C2Ge3Si7 (P3m1, trigonal) was studied in HSE06 hybrid DFT, where its density of states within about 0.4 eV of the Fermi energy equals 0.053 states/eV per atom.

Within mBEEF, a Zr substitutional on Nb in Nb2Ni intermetallic (I4/mcm, tetragonal) (on 1 of 16 sublattice sites) is found to have a density of states within about 0.4 eV of the Fermi energy of 1.029 states/eV per atom.

Within HSE06 hybrid DFT, Sc3Hf2ZrRu3Ir3 (Imm2) is found to have a mean atomic volume of 16.7 Å³/atom.

AlGeNi2Si2 (P2_1, monoclinic) was studied in HSEsol+SOC (remark: doubtful: it includes the strain energy of another functional's geometry), where its excess enthalpy over a mechanical mixture of C2221 Ni2AlGe3 and C2221 Ni2AlSi3 equals 4.766 meV atom⁻¹.

the zirconium tantalum germanide Zr5TaGe4 (P4/m, tetragonal) was studied in LAK (remark: doubtful: it includes the strain energy of another functional's geometry), where its E_form equals -0.76 eV atom⁻¹.

O5Si2Zn (Cmcm, orthorhombic) was studied in DFT-LDA, where its theoretical minimum vertical band gap equals 4.128 eV.

Pb substituting for Ga (12-fold site) in ZrMnGa5 (P4/mmm) (1 in 20) was studied in HSEsol, where its density of states within about 0.4 eV of the Fermi energy equals 0.352 states/eV per atom, its spin polarization around the Fermi energy equals -8.08 % and its maximum atom-resolved spin moment equals 3.154 μB.

Within GGA-PBEsol, the (010) surface plane of V5MnRu6 intermetallic (Cmmm, orthorhombic) (thickness t = 6.3 Å) (remark: not the ground state) is found to have an average nearest-neighbour interatomic distance of 2.511 Å, an extent of the slab's atomic coordinates along the surface normal of 4.362 Å and a shortest interatomic distance of 2.462 Å.